DFT results

Ca2Ni3N2 (Cmce) was studied in r2SCAN, where its volume per atom equals 15.4 Å³/atom.
Cs3SrPu2Cl9 (P-3m1) was studied in r²SCAN+U, where its unsigned on-site spin magnetic moment (Pu, w/ SOC) equals 5.29 μ_B and its total spin moment M_spin with spin–orbit coupling (SOC) equals 11.72 μB per formula unit.
Within r2SCAN, Fe5Si (P-3m1) is found to have an imaginary part of the dielectric constant due to interband transitions at 0.5 eV of 53, an imaginary part of the dielectric constant due to interband transitions at 0.75 eV of 39, an imaginary part of the dielectric constant due to interband transitions at 1 eV of 36, an imaginary part of the dielectric constant due to interband transitions at 1.25 eV of 28, an imaginary part of the dielectric constant due to interband transitions at 1.5 eV of 26 and an imaginary part of the dielectric constant due to interband transitions at 2 eV of 17.
Within r²SCAN shifted to the HSE06 gap, PbPt(SO4)2 (C2/m) is found to have a direct absorption onset at α = 1 μm⁻¹ of 5.61 eV, a computed offset of the absorption onset above the band gap of 1.91 eV, a direct absorption onset at α = 10 μm⁻¹ of 5.93 eV, a direct-transition absorption coefficient α(589 nm) of 0.00 per μm and an ideal solar conversion efficiency of a 0.5 micron thick PV cell without phonon-assisted absorption of 0.0 %.
Zr3InN (R-3c) was studied in r2SCAN, where its E_form equals -0.97 eV atom⁻¹.
Rb2Tl2Te3 (C2/m) was studied in r²SCAN+rVV10, where its EFG Vzz (Rb) equals 4.05 ×10²¹ V/m², its η of the EFG at Rb equals 0.11, its Rb quadrupolar coupling constant CQ (absolute value) equals 13.1 MHz, its highest Rb NQR frequency equals 6.55 MHz, its EFG Vzz (Tl) equals -15.8 ×10²¹ V/m² and its η of the EFG at Tl equals 0.90.
Within r2SCAN, SrNiHf2N4 (Cmcm) is found to have a number of 3d electrons per nickel atom in filled states of 8.4, a barycentre of the filled part of the Ni 3d band referenced to the Fermi energy of -3.04 eV, a number of 5d electrons per hafnium atom in filled states of 2.1, a barycentre of the filled part of the Hf 5d band referenced to the Fermi energy of -4.06 eV, a number of 2p electrons per nitrogen atom in filled states of 4.3 and a barycentre of the filled part of the N 2p band referenced to the Fermi energy of -3.78 eV.
Within r2SCAN, Ca4CuAu (C2/c) is found to have a plasma frequency ωp of 3.05 eV, a square root of the mean-square Fermi velocity of 3.95 ×10⁵ m/s, a λ × ρ0 of 22.6 ×10⁻¹⁶ Ω m², a smallest principal plasma frequency of 2.89 eV, a ħω_p (max) of 3.34 eV and an electrical resistivity times electron mean free path (ρ·λ) for transport along the best axis of 18.7 ×10⁻¹⁶ Ω m².
TlAgBe2Cl6 (C2/c) was studied in r2SCAN, where its computed minimum vertical gap between the valence and conduction bands equals 4.38 eV and its computed SOC-corrected band gap equals 4.02 eV.
BaZnSn (P4/nmm) was studied in r2SCAN (remark: metallic, and in good metals electrons carry most of the heat), where its B/G equals 1.58, its longitudinal speed of sound equals 3.29 km/s, its sound velocity vT (shear mode) equals 1.93 km/s, its average elastic wave velocity vm equals 2.14 km/s, its Debye temperature equals 203 K and its minimum lattice thermal conductivity κ_min equals 0.41 W/mK.
BaSr2MgO (P4/mmm) was studied in r²SCAN+rVV10, where its EFG Vzz (Ba) equals -7.14 ×10²¹ V/m², its η of the EFG at Ba equals 0.00, its Ba quadrupolar coupling constant CQ (absolute value) equals 40.7 MHz, its highest Ba NQR frequency equals 20.4 MHz, its EFG Vzz (Sr) equals -10.4 ×10²¹ V/m² and its η of the EFG at Sr equals 0.10.
Within r2SCAN, ScHfZr4Si4 (P4/m) is found to have a Hf quadrupolar coupling constant CQ (absolute value) of 395 MHz, a highest Hf NQR frequency of 84.6 MHz, an EFG Vzz (Zr) of 2.77 ×10²¹ V/m², a η of the EFG at Zr of 0.17, a Zr quadrupolar coupling constant CQ (absolute value) of 11.8 MHz and a highest Zr NQR frequency of 3.52 MHz.